We ran hybrid DFT (HSE06) on ordered Zr$_{0.25}$Ti$_{0.75}$O$_{2}$ (space group P-4m2) and found that its computed E$_{gap}$ is 3.50 eV.